First-principles data

S-doped Si (Fd-3m, 3.12 at.% substitutional S, 1.5×10²¹ cm⁻³), periodic array of neutral dopants, at the undoped r2SCAN lattice; r²SCAN (remark: not checked against measurements); calculated band gap change due to dopant-induced lattice strain alone: -0.003 eV